DFT results

UNi4Zn (space group F-43m), neutral Ni vacancy, 24-atom cell by r²SCAN => density of electronic states g(E) within roughly 0.4 eV on either side of the Fermi level 1.090 states/eV per atom